Relaxed structures from a DFT study of Ir on Si's site at the 90° Shockley partial in Si (Fd-3m)

They can include metastable forms and reference structures, such as a clean host or a free molecule. Learned potentials proposed many of the starting structures, and made any amorphous part.

The defect in the dipole's cell (IrSi575, net moment 1 μB), relaxed in r2SCAN:
576
Lattice="18.8602 -18.9094 0.0129 21.0645 18.9094 -0.0214 0 0 15.3992" pbc="T T T"
Si 19.633 -16.151 0.012
Si 21.822 -15.347 0.016
Si 15.051 -13.02 0.009
Si 21.737 -12.989 0.012
Si 17.276 -12.215 0.012
Si 23.922 -12.157 0.012
Si 10.546 -9.884 0.014
Si 17.258 -9.848 0.011
Si 23.905 -9.813 0.01
Si 19.487 -9.057 0.011
Si 19.527 -6.696 0.013
Si 26.143 -6.683 0.003
Si 8.262 -5.888 0.009
Si 15.074 -5.904 0.006
Si 21.757 -5.9 0.011
Si 28.355 -5.918 0.022
Si 28.413 -3.571 0.04
Si 15.177 -3.536 0.007
Si 21.874 -3.543 0.013
Si 3.679 -2.759 0.014
Si 17.454 -2.761 0.009
Si 24.111 -2.746 0.006
Si 17.754 -0.411 0.018
Si 1.072 0.395 0.016
Si 19.997 0.394 0.005
Si 20.265 2.745 0.013
Si 26.99 2.712 0.015
Si 33.964 2.674 -0.011
Si 7.338 2.791 0.001
Si 13.745 2.891 0.018
Si 29.307 3.372 0.036
Si 22.513 3.542 0.017
Si 36.184 3.523 -0.008
Si 15.955 3.6 0.01
Si 29.359 5.79 0.018
Si 16.017 5.936 0.007
Si 22.619 5.9 0.01
Si 31.596 6.617 -0.003
Si 18.227 6.706 0.004
Si 24.863 6.677 0.016
Si 24.894 9.043 0.005
Si 18.25 9.053 0
Si 13.849 9.825 0.018
Si 20.457 9.847 -0.003
Si 27.131 9.821 0.013
Si 13.827 12.159 0.04
Si 20.423 12.202 -0.012
Si 27.107 12.199 -0.001
Si 22.631 12.994 -0.01
Si 22.535 15.352 -0.017
Si 3.341 -0.4 0.075
Si 7.628 0.427 0.071
Si 13.355 0.609 0.267
Si 31.215 -0.459 0.776
Si 11.139 0.613 1.258
Si 33.403 -0.587 1.716
Si 11.726 -3.429 1.807
Si 10.578 2.865 1.761
Si 16.303 -16.153 1.925
Si 18.508 -15.351 1.935
Si 18.414 -12.994 1.934
Si 25.024 -12.956 1.922
Si 13.89 -12.265 1.935
Si 20.624 -12.201 1.934
Si 13.893 -9.871 1.929
Si 20.598 -9.844 1.933
Si 27.192 -9.81 1.905
Si 9.432 -9.051 1.94
Si 16.133 -9.068 1.939
Si 29.411 -9.086 1.922
Si 22.807 -9.041 1.935
Si 29.409 -6.763 1.928
Si 16.173 -6.691 1.942
Si 22.841 -6.691 1.936
Si 9.438 -6.644 1.929
Si 18.422 -5.91 1.94
Si 25.056 -5.905 1.929
Si 11.691 -5.83 1.869
Si 25.152 -3.554 1.936
Si 4.835 -3.536 1.943
Si 18.532 -3.546 1.945
Si 33.765 -2.885 1.909
Si 20.786 -2.753 1.937
Si 14.066 -2.705 1.911
Si 21.046 -0.4 1.939
Si 27.598 -0.42 1.945
Si 23.308 0.397 1.913
Si 37.661 0.393 1.863
Si 16.971 2.749 1.938
Si 23.61 2.745 1.943
Si 4.071 2.762 1.93
Si 32.717 3.369 1.926
Si 19.197 3.541 1.94
Si 6.223 3.61 1.904
Si 12.712 3.727 1.923
Si 32.714 5.786 1.92
Si 19.3 5.896 1.93
Si 25.982 5.875 1.94
Si 12.735 6.035 1.929
Si 14.951 6.734 1.932
Si 21.523 6.694 1.933
Si 8.343 6.774 1.861
Si 28.269 9.017 1.935
Si 14.956 9.062 1.933
Si 21.558 9.054 1.925
Si 17.154 9.845 1.921
Si 23.782 9.845 1.927
Si 17.119 12.189 1.91
Si 23.757 12.21 1.919
Si 19.309 12.989 1.911
Si 25.982 13.006 1.922
Si 19.207 15.341 1.895
Si 21.392 16.144 1.902
Si 21.049 18.5 1.896
Si 31.575 -5.927 1.959
Si 31.555 -3.565 1.978
Si 27.366 -2.778 1.964
Si 7.059 -2.707 1.954
Si 14.538 -0.376 2.013
Si 4.473 0.414 1.995
Si 16.76 0.394 1.967
Si 30.365 2.644 2.036
Si 25.893 3.504 1.955
Si 28.25 6.611 1.958
Si 6.787 -0.341 2.105
Si 29.78 0.347 2.401
Si 11.239 -0.344 3.467
Si 34.32 0.36 3.693
Si 9.465 3.684 3.695
Si 26.091 -9.067 3.839
Si 12.779 -9.035 3.846
Si 12.798 -6.635 3.826
Si 10.665 -2.652 3.755
Si 36.601 -0.413 3.781
Si 1.079 0.401 3.825
Si 26.523 0.368 3.849
Si 33.989 2.715 3.825
Si 13.687 2.78 3.83
Si 36.211 3.535 3.829
Si 9.449 6.01 3.763
Si 11.643 6.774 3.849
Si 18.241 9.033 3.841
Si 13.849 9.841 3.845
Si 20.448 9.836 3.847
Si 13.831 12.177 3.85
Si 20.416 12.192 3.835
Si 27.149 12.25 3.843
Si 16.024 12.953 3.844
Si 22.622 12.986 3.839
Si 22.52 15.343 3.828
Si 18.114 16.146 3.822
Si 19.636 -16.148 3.86
Si 21.824 -15.344 3.866
Si 15.066 -13.009 3.855
Si 21.73 -12.993 3.86
Si 17.289 -12.214 3.859
Si 23.923 -12.194 3.857
Si 10.55 -9.874 3.863
Si 23.891 -9.85 3.856
Si 17.266 -9.849 3.859
Si 19.491 -9.061 3.859
Si 19.529 -6.701 3.861
Si 26.098 -6.739 3.853
Si 28.312 -6.033 3.851
Si 15.062 -5.873 3.866
Si 21.753 -5.904 3.861
Si 8.326 -5.807 3.863
Si 28.336 -3.725 3.865
Si 34.825 -3.618 3.857
Si 15.139 -3.496 3.873
Si 21.86 -3.549 3.862
Si 8.313 -3.39 3.853
Si 3.655 -2.767 3.856
Si 24.086 -2.758 3.86
Si 17.435 -2.746 3.873
Si 3.319 -0.407 3.858
Si 17.731 -0.397 3.934
Si 24.304 -0.403 3.862
Si 13.439 0.422 3.907
Si 20 0.395 3.898
Si 20.271 2.747 3.868
Si 26.983 2.701 3.903
Si 7.291 2.893 3.856
Si 15.906 3.544 3.858
Si 22.517 3.543 3.866
Si 29.355 5.822 3.918
Si 15.997 5.895 3.852
Si 22.627 5.906 3.857
Si 31.608 6.63 3.853
Si 18.211 6.682 3.852
Si 24.872 6.69 3.859
Si 11.64 9.094 3.852
Si 24.91 9.064 3.85
Si 27.152 9.856 3.852
Si 30.466 -2.847 3.971
Si 29.319 3.425 3.987
Si 7.697 0.602 4.123
Si 29.89 -0.624 4.572
Si 9.904 0.605 5.124
Si 27.703 -0.612 5.602
Si 10.442 2.85 5.627
Si 11.718 -3.436 5.741
Si 33.452 -0.43 5.69
Si 37.715 0.401 5.704
Si 8.353 6.747 5.714
Si 19.227 15.34 5.745
Si 21.11 18.509 5.741
Si 16.299 -16.153 5.782
Si 18.506 -15.357 5.789
Si 18.412 -12.998 5.789
Si 25.018 -12.946 5.796
Si 13.944 -12.206 5.782
Si 20.621 -12.208 5.789
Si 20.59 -9.852 5.788
Si 13.92 -9.831 5.771
Si 27.195 -9.829 5.759
Si 22.798 -9.06 5.782
Si 29.401 -9.066 5.789
Si 9.433 -9.049 5.789
Si 16.156 -9.048 5.783
Si 16.189 -6.681 5.782
Si 22.823 -6.713 5.787
Si 29.403 -6.744 5.794
Si 9.438 -6.647 5.785
Si 31.61 -6.01 5.805
Si 18.435 -5.906 5.787
Si 25.034 -5.943 5.781
Si 11.687 -5.834 5.765
Si 31.595 -3.689 5.821
Si 4.817 -3.552 5.776
Si 25.098 -3.608 5.79
Si 18.547 -3.547 5.789
Si 27.306 -2.899 5.778
Si 20.799 -2.751 5.793
Si 33.718 -2.797 5.757
Si 7.027 -2.71 5.769
Si 14.029 -2.698 5.823
Si 21.082 -0.401 5.815
Si 4.299 0.404 5.818
Si 23.321 0.404 5.812
Si 16.957 2.745 5.79
Si 4.069 2.77 5.781
Si 23.602 2.754 5.798
Si 19.191 3.535 5.789
Si 25.874 3.529 5.803
Si 32.863 3.514 5.785
Si 6.228 3.628 5.8
Si 12.656 3.582 5.755
Si 12.701 5.929 5.76
Si 19.297 5.895 5.78
Si 25.972 5.896 5.792
Si 32.787 5.885 5.775
Si 14.915 6.692 5.767
Si 21.523 6.687 5.783
Si 28.226 6.671 5.809
Si 14.939 9.032 5.761
Si 21.556 9.048 5.773
Si 28.259 9.053 5.786
Si 17.148 9.808 5.765
Si 23.78 9.836 5.776
Si 17.129 12.148 5.752
Si 23.75 12.201 5.766
Si 19.311 12.984 5.758
Si 25.973 12.991 5.768
Si 21.411 16.146 5.756
Si 6.515 -0.375 5.881
Si 16.607 0.402 5.863
Si 30.641 2.689 5.886
Si 14.279 -0.337 5.955
Si 31.28 0.386 6.111
Si 9.81 -0.375 7.31
Si 34.836 -3.645 7.645
Si 10.411 -2.683 7.597
Si 26.799 0.341 7.62
Si 34.526 0.37 7.598
Si 9.461 3.674 7.588
Si 9.439 5.997 7.641
Si 19.63 -16.152 7.72
Si 21.82 -15.35 7.72
Si 15.071 -12.998 7.714
Si 21.734 -12.992 7.715
Si 17.293 -12.204 7.717
Si 23.919 -12.162 7.714
Si 10.553 -9.864 7.717
Si 17.266 -9.838 7.715
Si 23.9 -9.82 7.711
Si 12.79 -9.053 7.699
Si 19.493 -9.051 7.715
Si 26.108 -9.039 7.687
Si 12.822 -6.668 7.677
Si 19.531 -6.69 7.718
Si 26.134 -6.699 7.704
Si 8.262 -5.886 7.71
Si 15.08 -5.897 7.71
Si 21.76 -5.898 7.716
Si 28.348 -5.939 7.72
Si 28.398 -3.597 7.726
Si 8.187 -3.512 7.697
Si 15.182 -3.53 7.711
Si 21.873 -3.539 7.723
Si 3.678 -2.759 7.718
Si 17.46 -2.757 7.717
Si 24.11 -2.748 7.719
Si 17.768 -0.408 7.733
Si 24.48 -0.405 7.685
Si 36.73 -0.414 7.652
Si 1.064 0.394 7.74
Si 20.018 0.393 7.732
Si 20.267 2.745 7.719
Si 27.03 2.704 7.691
Si 34.016 2.705 7.711
Si 7.334 2.79 7.701
Si 13.743 2.892 7.717
Si 29.336 3.45 7.74
Si 22.515 3.539 7.725
Si 36.224 3.546 7.703
Si 15.952 3.604 7.707
Si 29.363 5.841 7.717
Si 16.014 5.941 7.7
Si 22.62 5.899 7.713
Si 31.613 6.646 7.699
Si 11.643 6.741 7.682
Si 18.226 6.707 7.704
Si 24.864 6.677 7.719
Si 24.894 9.045 7.706
Si 11.642 9.065 7.687
Si 18.249 9.052 7.698
Si 13.86 9.793 7.694
Si 20.456 9.848 7.696
Si 27.13 9.826 7.716
Si 13.853 12.114 7.697
Si 20.422 12.203 7.689
Si 27.105 12.202 7.7
Si 16.035 12.929 7.667
Si 22.63 12.996 7.692
Si 22.534 15.354 7.688
Si 18.123 16.132 7.666
Si 30.615 -2.882 7.779
Si 3.336 -0.4 7.786
Si 7.623 0.426 7.77
Si 13.352 0.609 7.967
Si 31.199 -0.646 8.227
Si 11.135 0.613 8.956
Si 33.343 -0.63 9.343
Si 11.725 -3.428 9.508
Si 10.576 2.864 9.46
Si 16.303 -16.157 9.648
Si 18.508 -15.353 9.646
Si 18.415 -12.995 9.642
Si 25.022 -12.959 9.624
Si 13.896 -12.258 9.638
Si 20.624 -12.2 9.639
Si 13.897 -9.865 9.631
Si 20.601 -9.842 9.637
Si 27.187 -9.819 9.609
Si 16.137 -9.064 9.642
Si 29.402 -9.092 9.628
Si 9.433 -9.048 9.645
Si 22.811 -9.038 9.638
Si 29.405 -6.769 9.635
Si 16.178 -6.687 9.646
Si 22.85 -6.686 9.64
Si 9.438 -6.642 9.631
Si 18.428 -5.906 9.645
Si 25.068 -5.899 9.632
Si 11.691 -5.828 9.571
Si 31.65 -3.796 9.638
Si 4.834 -3.537 9.646
Si 25.172 -3.546 9.644
Si 33.785 -2.917 9.584
Si 14.065 -2.704 9.612
Si 23.407 0.386 9.643
Si 37.654 0.388 9.637
Si 23.633 2.741 9.638
Si 4.071 2.76 9.634
Si 16.968 2.756 9.639
Si 32.737 3.387 9.629
Si 19.196 3.544 9.642
Si 25.918 3.49 9.64
Si 6.222 3.608 9.606
Si 12.71 3.727 9.622
Si 32.722 5.8 9.621
Si 19.298 5.899 9.631
Si 25.991 5.866 9.633
Si 12.734 6.035 9.628
Si 14.951 6.73 9.629
Si 21.522 6.696 9.634
Si 8.34 6.768 9.563
Si 28.269 9.022 9.639
Si 14.958 9.056 9.63
Si 21.556 9.055 9.625
Si 17.155 9.842 9.622
Si 23.781 9.845 9.627
Si 17.119 12.185 9.615
Si 23.756 12.21 9.621
Si 19.309 12.987 9.615
Si 25.981 13.006 9.625
Si 19.208 15.338 9.605
Si 21.392 16.143 9.613
Si 21.046 18.498 9.637
Si 31.624 -6.094 9.655
Si 18.541 -3.541 9.652
Si 27.395 -2.773 9.66
Si 7.058 -2.708 9.656
Si 20.799 -2.747 9.65
Si 14.536 -0.375 9.714
Si 21.109 -0.399 9.656
Si 27.674 -0.425 9.672
Si 4.474 0.413 9.701
Si 16.755 0.4 9.669
Si 30.39 2.687 9.721
Si 28.253 6.621 9.665
Si 6.788 -0.341 9.807
Si 29.906 0.366 9.825
Si 11.237 -0.344 11.165
Si 9.466 3.681 11.395
Si 12.775 -9.042 11.549
Si 26.105 -9.046 11.542
Si 12.797 -6.64 11.527
Si 10.663 -2.652 11.455
Si 36.475 -0.436 11.509
Si 34.096 0.276 11.456
Si 1.09 0.402 11.544
Si 33.934 2.658 11.546
Si 13.686 2.781 11.529
Si 36.169 3.502 11.539
Si 9.448 6.006 11.464
Si 18.238 9.035 11.546
Si 24.911 9.059 11.547
Si 20.446 9.836 11.549
Si 20.413 12.191 11.54
Si 27.149 12.247 11.546
Si 16.02 12.95 11.549
Si 22.62 12.983 11.543
Si 22.517 15.339 11.535
Si 18.098 16.141 11.529
Si 19.64 -16.147 11.568
Si 21.828 -15.34 11.57
Si 15.044 -13.037 11.561
Si 21.736 -12.987 11.563
Si 17.272 -12.227 11.564
Si 23.929 -12.184 11.559
Si 10.548 -9.884 11.565
Si 17.261 -9.859 11.562
Si 23.904 -9.835 11.559
Si 19.489 -9.062 11.562
Si 19.536 -6.7 11.563
Si 26.126 -6.709 11.556
Si 28.34 -5.976 11.562
Si 15.059 -5.876 11.567
Si 21.766 -5.896 11.565
Si 8.325 -5.808 11.564
Si 28.39 -3.643 11.582
Si 34.81 -3.618 11.564
Si 15.137 -3.497 11.573
Si 21.889 -3.54 11.568
Si 8.313 -3.391 11.554
Si 30.621 -2.981 11.561
Si 3.654 -2.769 11.561
Si 17.432 -2.745 11.573
Si 24.125 -2.739 11.572
Si 3.325 -0.408 11.568
Si 17.736 -0.395 11.629
Si 24.458 -0.398 11.603
Si 13.435 0.423 11.605
Si 20.01 0.394 11.587
Si 20.278 2.747 11.563
Si 27.008 2.708 11.593
Si 7.292 2.891 11.557
Si 22.528 3.54 11.559
Si 15.903 3.55 11.56
Si 29.36 5.796 11.615
Si 15.993 5.902 11.557
Si 22.63 5.903 11.554
Si 31.6 6.618 11.557
Si 18.209 6.685 11.554
Si 24.877 6.683 11.553
Si 11.641 6.769 11.55
Si 11.639 9.089 11.555
Si 13.86 9.801 11.564
Si 27.153 9.853 11.556
Si 13.849 12.119 11.582
Si 26.745 0.356 11.673
Si 29.325 3.391 11.712
Si 30.526 -0.673 11.822
Si 7.703 0.601 11.823
Si 9.907 0.605 12.825
Si 10.444 2.85 13.328
Si 11.715 -3.439 13.44
Si 32.996 -0.481 13.447
Si 37.666 0.385 13.389
Si 8.354 6.747 13.414
Si 21.081 18.505 13.434
Si 16.282 -16.165 13.48
Si 18.493 -15.36 13.488
Si 18.409 -13 13.488
Si 25.021 -12.944 13.496
Si 13.891 -12.265 13.483
Si 20.622 -12.202 13.488
Si 13.894 -9.873 13.47
Si 20.6 -9.842 13.487
Si 27.194 -9.829 13.46
Si 9.43 -9.056 13.489
Si 16.135 -9.073 13.482
Si 29.397 -9.067 13.488
Si 22.812 -9.037 13.482
Si 9.437 -6.653 13.485
Si 16.179 -6.698 13.48
Si 22.856 -6.682 13.487
Si 29.396 -6.746 13.499
Si 31.603 -6.035 13.518
Si 18.427 -5.915 13.483
Si 25.076 -5.885 13.481
Si 11.684 -5.838 13.464
Si 31.604 -3.724 13.533
Si 4.819 -3.554 13.476
Si 18.544 -3.553 13.483
Si 25.197 -3.531 13.488
Si 20.798 -2.752 13.486
Si 33.691 -2.775 13.458
Si 7.029 -2.711 13.469
Si 14.025 -2.699 13.521
Si 27.422 -2.734 13.506
Si 21.089 -0.403 13.498
Si 28.055 -0.426 13.534
Si 4.314 0.406 13.517
Si 23.334 0.401 13.49
Si 16.958 2.746 13.487
Si 4.075 2.771 13.481
Si 23.608 2.753 13.493
Si 32.716 3.373 13.487
Si 19.192 3.536 13.483
Si 25.879 3.527 13.497
Si 6.232 3.629 13.5
Si 12.658 3.581 13.456
Si 32.723 5.785 13.474
Si 12.703 5.927 13.461
Si 19.297 5.895 13.479
Si 25.973 5.891 13.488
Si 28.233 6.647 13.509
Si 14.916 6.692 13.483
Si 21.524 6.686 13.478
Si 14.938 9.032 13.492
Si 21.556 9.047 13.472
Si 28.261 9.037 13.487
Si 17.145 9.813 13.471
Si 23.782 9.832 13.473
Si 17.12 12.154 13.462
Si 23.752 12.197 13.465
Si 19.305 12.983 13.462
Si 25.974 12.99 13.468
Si 19.211 15.339 13.452
Si 21.398 16.144 13.457
Si 6.524 -0.376 13.582
Si 14.274 -0.338 13.65
Si 16.599 0.403 13.552
Si 30.492 2.356 13.593
Ir 30.495 0.004 13.976
Si 9.815 -0.375 15.012
Si 34.377 0.334 15.217
Si 10.412 -2.684 15.297
Si 36.631 -0.422 15.308
Si 26.714 0.366 15.348
Si 9.463 3.675 15.288
Si 9.441 5.999 15.341
Si 12.781 -9.067 15.396
Si 26.112 -9.027 15.384
Si 12.817 -6.678 15.374
Si 34.799 -3.629 15.355
Si 8.188 -3.513 15.396
Si 30.575 -2.703 15.376
Si 24.425 -0.403 15.391
Si 11.645 6.741 15.381
Si 11.643 9.065 15.386
Si 16.017 12.945 15.373
Si 18.094 16.134 15.366
